Task: estimate the HSE06-D3(BJ)//r2SCAN+rVV10 result for the ligand transfer F* + BCl3 → Cl* + BFCl2, which hands Cl to a top In atom (originally bonded to 6 F; already with 1 Cl in place of as many F) on InF3(01-12) (1.17 nm² cell) (remark: r2SCAN+rVV10 missed its lab check on barriers).
Answer: E(TS) − E(adsorbed state) 1.11 eV, energy of the TS referenced to the separated reactants -0.03 eV, reverse activation barrier relative to the adsorbed products 2.05 eV and E_a,overall (largest rise from any state to a later one, incl. desorption) 1.46 eV

Q: What does RPBE//r2SCAN+rVV10 give for the reaction AlCH3(g) + H* → AlH(CH3)* (insertion in a surface bond) at a surface C atom on H-passivated 4H-SiC(000-1) (lateral cell area of 0.98 nm²) (remark: not checked against measurements)?
A: The barrier height referenced to the adsorbed state is 1.89 eV, the apparent barrier referenced to separated reactants is 2.02 eV, the reverse activation barrier E_a(rev) is 3.07 eV and the overall reaction barrier, maximum energy rise from any state to a subsequent state is 2.02 eV.